formula; symmetry; case; theory; remark; result
amorphous Ta3N5 with one added Cu atom; -; midgap Fermi level; r²SCAN; "not checked against measurements; a learned potential made the glass"; energetically favored charge state 1 e
H⁺ fragment ion production via e⁻ + CH2 → CH + H⁺ + 2e⁻ in the gas phase; -; -; B2GP-PLYP-D3(BJ)//ωB97X-D3(BJ); not checked against measurements; thermodynamic energy threshold E_thr at 0 K 17.90 eV
RuAl (ruthenium monoaluminide); Pm-3m; suspended (100)-oriented film, 0.75 nm in thickness,, thickness 5 atomic layers, two Al-terminated surfaces, plus an ordered top-side N adlayer, areal density 5.6 at./nm², T = 300 K, I ∥ [010], resolved by atomic-sphere weights; r²SCAN; the adsorbed layer is unstable against desorbing as molecules; "relative contribution of adsorbed nitrogen to the ballistic conductance 7.5 %; layer-resolved ballistic conductance fraction (layer 1 from the top, Al plane) 2.6 %; layer-resolved ballistic conductance fraction (layer 2 from the top, Ru plane) 56.6 %; layer-resolved ballistic conductance fraction (layer 3 from the top, Al plane) 2.2 %; layer-resolved ballistic conductance fraction (layer 4 from the top, Ru plane) 28.7 %; layer-resolved ballistic conductance fraction (layer 5 from the top, Al plane) 2.4 %"
Pd grown pseudomorphically on Al(100); -; 1 ML; r2SCAN+rVV10; -; "workfunction 4.60 eV; minimum interatomic distance between the first monolayer and substrate Al 2.51 angstrom; abs(ms) per atom in the topmost layer, Hirshfeld partitioning 0.00 μ_B; εd − EF (top layer) -2.78 eV"
amorphous Al2O3 with 7.2 OH per nm²; -; "reaction [C5H7O2]* + WCl5 → Cl* + [C5H7O2]WCl4 at a full inhibitor layer of acetylacetone (enol) (bound by Hacac + OH* → C5H7O2* + H2O; 3.6 per nm²), 1.11 nm² cell, gas at 10 Pa"; transition-state theory on optB88-vdW//r2SCAN+rVV10; "not checked against measurements; from a constrained structure, not a true saddle; one patch of a glass that a learned potential made; the slab has a lower form; the true top may be higher; with estimated vibrations"; log10 of the forward rate constant from the adsorbed state (s⁻¹) at 400 °C -11.1
isolated neutral Na–Sn atom pair; -; lowest-energy electronic solution found, head-on encounter, energy as ECM; scalar-relativistic PBE0; not checked against measurements; "classical turning point at 1000 eV 0.510 angstrom; classical turning point at 3000 eV 0.3408 angstrom"
SiH3(NMe2) adsorbed on fluorinated bixbyite Y2O3(111), with 3.1 bridging F per nm²; -; adsorbed without dissociation, 0.52/nm²; r2SCAN+rVV10; -; "minimum N-Y distance between adsorbate N and surface Y 2.64 angstrom; minimum H-Y distance between adsorbate H and surface Y 2.26 angstrom; minimum Si-O distance between adsorbate Si and surface O 1.70 angstrom; maximum change in Si–H bond length upon adsorption 0.112 angstrom; maximum change in Si–N bond length upon adsorption 0.097 angstrom; maximum change in C–N bond length upon adsorption 0.021 angstrom"
bare GaN(10-10); -; "O atom (in Cl2MoO2; bonded to Mo) of reacted MoO2Cl2 (split into ClMoO2 (on Ga and N) and Cl (on Ga)), coverage 1.01 per nm²"; r2SCAN+rVV10; other products may be lower; "O–Mo bond length 1.67 angstrom; vertical offset Δz from the highest non-H atom of the pre-adsorption surface 2.7 angstrom"
acidic Ta–O hydrolysis (cluster: TaO(OH)2-OTaO(OH)2, model for: Ta2O5, etchant: aq. H3O⁺); -; 1 further explicit water, etchant at 1 mol/L, hydrolysis; ωB97M-V/C-PCM//B3LYP-D4; "this method missed its lab check; rough, as its top isn't a saddle; the metal has fewer neighbors than in many solids, so may react far more easily than its film; the metal may hold too few waters; with so few waters the separated reactants lie too high, so the etchant seems too reactive; ωB97M-V's barriers on metals are below measured ones; forms with a further bridge, which can be much lower, were left out"; "effective activation Gibbs energy at 25 °C (maximum rise above the lowest preceding minimum, reactants included) 119.2 kJ mol⁻¹; per-bond log10 TST rate (rate in s⁻¹) for 1 M etchant at T = 25 °C -8.1"
non-crystalline In–Ga–Zn oxide with [In]:[Ga]:[Zn] = 4:1:1; -; In atom (bonded to 5 O at 2.00 to 2.25 Å), defect-free quenched configuration #3; r²SCAN; "such values missed their lab check, which had only other elements; a learned potential made the glass; the sign means little, as η is near 1"; "¹¹⁵In C_Q -159 MHz; EFG asymmetry parameter η 0.92"
Ce-doped tetragonal Hf0.5Zr0.5O2 (P42/nmc) with 12.5% of the cation sites substituted; -; 0 GPa, Hf14Zr14Ce4O64 quasirandom supercell, single configuration; GGA-PBEsol; the same calculation in r2SCAN+rVV10 missed its lab check; "one third of the trace of the static dielectric tensor at fixed strain 57.2; lowest principal static dielectric constant at constant strain 22.5; ε2^S (static, ε1^S ≤ ε2^S ≤ ε3^S, principal values) 67.8; largest principal static dielectric constant at fixed strain 81.3"
AlNaSi; P4/nmm; after r2SCAN structural relaxation; GGA-PBEsol; -; "G/A (ballistic) across (001) 0.0284 ×10¹⁵ S/m²; G/A (ballistic) across (100) 0.153 ×10¹⁵ S/m²; G/A (ballistic) across (110) 0.170 ×10¹⁵ S/m²; G/A (ballistic) across (101) 0.135 ×10¹⁵ S/m²; G/A (ballistic) across (111) 0.158 ×10¹⁵ S/m²"
gas-phase dissociative electron attachment e⁻ + IMe → C4H5N2⁻ (SMILES C[N+]1=[C-][N]C=C1) + CH3; -; parent molecule: 1,3-dimethylimidazol-2-ylidene; r2SCAN-D4//ωB97X-D3(BJ); not checked against measurements; thermodynamic energy threshold E_thr at 0 K 1.29 eV
aqueous Si(OH)3-OSiH3 + HF reaction (Si–O cleavage, SiO2 cluster model); -; 4 additional explicit water molecules, 1 M etchant, associative mechanism; LC-ωPBE-D3(BJ)/SMD//B3LYP-D4; "this method missed its lab check; in ωB97M-V/SMD it lies below a neighboring minimum, so is no barrier from that side"; "relative Gibbs energy of TS2 (hydrogen transfer, 25 °C, separated reactants as zero) 43.2 kJ mol⁻¹; relative Gibbs energy of TS3 (Si-O scission, 25 °C, separated reactants = 0) 46.3 kJ mol⁻¹"
a-In-Ga-O (cation ratio In:Ga = 3:1); -; "O atom (neighbours Ga at 1.83 Å (which has 4 O), In at 2.09 Å (5 O), In at 2.15 Å (5 O); 3.02 Å from the defect) at an O vacancy (charge 0; the missing O was bonded to 3 In and 1 Ga; nearest metals Ga at 1.5 Å, In at 1.8 Å, In at 2.4 Å, In at 3.3 Å and Ga at 3.3 Å), convolved with a 1 eV broadening function, energies calibrated on the observed peak of ZnO"; r2SCAN with half a core hole; "not checked against measurements; a learned potential made the glass"; "O K-edge absorption cross section at the 1st of 3 peaks 0.84 Mb; peak absorption cross section at the oxygen K edge (2nd peak out of 3) 1.01 Mb; absolute height of the 3rd of 3 oxygen K-edge absorption peaks 0.41 Mb"
non-crystalline In–Ga–Zn oxide with [In]:[Ga]:[Zn] = 1:1:2; -; O atom (neighbours Ga at 1.88 Å (which has 5 O), Zn at 1.92 Å (4 O), In at 2.10 Å (5 O)), quenched structure 1, no defects, broadening of 1 eV, energy axis shifted so the ZnO peak matches experiment; r2SCAN with half a core hole; "such values missed their lab check; a learned potential made the glass"; 5th peak energy in O K-XANES (of 5 peaks) 543.8 eV